First-principles data

Calculations on MgIn2Se4 (P-42m) with PBEsol yield a wavenumber of the lowest-lying optical phonon at the Brillouin zone centre (negative if imaginary) of 52.04 1/cm. Calculations on NbVMo4 (Cmmm) with HSE06 yield a volume of 15.3 Å³/atom. With PBEsol, we obtain for Mg3P2 (P-3m1) an εs of 21.0. With PBEsol, we obtain for B2PN (I-42d) a polycrystalline transverse sound velocity of 8.321 km/s and a Debye temperature (elastic) of 1333 K.